Compound  System  Functional  Remark  Result
low-cristobalite SiO$_2$(101) (single-silanol coverage: 4.9 nm⁻²)  band of the bend of OH bonded to Si (2 modes per cell) at the reacting site before the step O-HfI3* + H2S → O-HfI2(SH)* + HI (earlier: HfI4 binds at O-H and loses I as HI), 1.6 nm² cell  PBEsol  not checked against measurements; rough, from few k-points  infrared intensity per cell, sum of the two in-plane polarizations 220 km/mol
amorphous InGaZnO$_4$ with 6.9 OH/nm²  band of the O-H stretch of OH bonded to Ga (one mode per cell) at the reacting site before the step O-HfCl3* + H2O → O-HfCl2(OH)* + HCl (earlier: HfCl4 binds at O-H and loses Cl as HCl), 1.2 nm² cell  rev-vdW-DF2  not checked against measurements; one small patch, and a learned potential made the glass; other bonds also changed, which the equation doesn't show  surface-normal component of the infrared intensity per cell 11 km/mol
β-Si$_3$N$_4$(0001) covered with NH$_2$ (6.0 nm⁻²) and NH (6.0 nm⁻²)  band of the antisymmetric N-H stretch of hydrogen-bonded NH2 bonded to Si (one mode per cell) at the reacting site after the step N-H* + Ru(EtCp)(dmpd) → N-Ru(EtCp)* + Hdmpd (dmpd = 2,4-dimethylpentadienyl), 1.5 nm² cell  PBEsol  not checked against measurements; the product may have lower forms; rough, from few k-points  infrared intensity per cell, sum of the two in-plane polarizations 610 km/mol
amorphous HfO2 with 6.7 OH per nm²  band of the bend of OH bonded to two Hf (the 3rd highest in wavenumber of 6 such; 3 modes per cell), 1.2 nm² cell  PBEsol  not checked against measurements; one small patch, and a learned potential made the glass  surface-normal component of the infrared intensity per cell 42 km/mol
p(2×2) asymmetric-dimer phase of bare Si(100)  band of the Si-Si stretch of Si bonded to three C and Si (mixed with the motion of the slab's own bonds; one mode per cell) at the reacting site after the step SiMe3Cl → SiMe3* + Cl*, 1.2 nm² cell  r²SCAN+rVV10  not checked against measurements; the product may have lower forms  surface-normal component of the infrared intensity per cell 0.3 km/mol
AlN(10-10) with NH$_2$ and H coadsorbed one per site on all first-layer Al and N atoms respectively  band of the antisymmetric Si-C stretch of CH3 bonded to Si (mixed with the rock of CH3 bonded to Si; 2 modes per cell) at the reacting site after the step N-H* + SiMe3(NMe2) → N-SiMe3* + HNMe2, 0.9 nm² cell  rev-vdW-DF2  not checked against measurements; the product may have lower forms  surface-normal component of the infrared intensity per cell 1.5 km/mol
bare Cu(111)  band of the skeletal bend at C bonded to Mo and O (mixed with the skeletal bend at Mo bonded to five C and four Cu; the highest in wavenumber of 3 such; 3 modes per cell) at the reacting site after the step Mo(CO)6 → Mo(CO)5* + CO*, 0.9 nm² cell  PBEsol  not checked against measurements; the product may have lower forms  surface-normal component of the infrared intensity per cell 56 km/mol
Ru(0001), with a quarter layer of O in hcp hollows (2×2)  band of the symmetric C-H stretch of CH3 bonded to Ru (one mode per cell) at the reacting site after the step InMe3 → InMe2* + Me*, 1.0 nm² cell  r²SCAN+rVV10  not checked against measurements; the product may have lower forms  surface-normal component of the infrared intensity per cell 16 km/mol